Q: What does PBEsol on HSE06 geometries give for interstitial H (charge +1; 0.1 Å into the amorphous GeO2 from the interface; nearest its centre are H at 0.0 Å, O at 1.0 Å and O at 1.8 Å) in a stack of GeO2 on Ge(001) (remark: atoms' shifts narrowly missed their lab check; one small model of the interface)?
A: The initial-state Ge 2p binding-energy shift caused by the defect (one atom 3.0 Å from the defect's centre, the higher in value of 2 sorts there) is 0.55 eV, the initial-state O 1s binding-energy shift caused by the defect (one atom 3.0 Å from the defect's centre) is 0.57 eV, the initial-state O 1s binding-energy shift caused by the defect (one atom 3.5 Å from the defect's centre) is 0.35 eV, the initial-state O 1s binding-energy shift caused by the defect (one atom 3.6 Å from the defect's centre) is 0.66 eV, the initial-state Ge 2p binding-energy shift caused by the defect (mean over 2 atoms 3.7 Å from the defect's centre) is 0.32 eV and the initial-state Ge 2p binding-energy shift caused by the defect (one atom 3.8 Å from the defect's centre, the 3rd highest in value of 3 sorts there) is 0.17 eV.